Computed values

the reactant complex of the gas-phase abstraction Ru(MeCp)2 + NH2 → Ru(cyclo[C(CH2)CHCHCHCH])(MeCp) + NH3 (doublet) was studied in r2SCAN-D4//ωB97X-D3(BJ) (remark: not checked against measurements), where its enthalpy at 298 K relative to the separated reactants equals -8.5 kJ/mol. an intermediate of the gas-phase ligand exchange Cu(dmap)2 + SiH3N(CH3)2 → Cu(N(CH3)2)(dmap) + SiH3OCH(CH2N(CH3)2)(CH3) (doublet, with both the old and the new bonds; dmap: 1-dimethylamino-2-propoxide) was studied in ωB97M-V//ωB97X-D3(BJ) (remark: not checked against measurements), where its enthalpy at 298 K relative to the separated reactants equals -42.3 kJ/mol. the reactant complex of the gas-phase ligand exchange Ir(EtCp)(cod) + AlCl3 → Ir(cod)Cl + Al(EtCp)Cl2 (singlet; cod: 1,5-cyclooctadiene) was studied in r2SCAN-D4//ωB97X-D3(BJ) (remark: not checked against measurements), where its enthalpy at 298 K relative to the separated reactants equals -68.7 kJ/mol. the product-complex minimum on the gas-phase potential energy surface for the protolysis Pt(CH2CHCH2)2 + HI → Pt(CH2CHCH2)I + CH3CHCH2 (multiplicity = 1) was studied in PW6B95-D3(BJ)//ωB97X-D3(BJ) (remark: not checked against measurements), where its enthalpy at 298 K relative to the separated reactants equals -149.0 kJ/mol.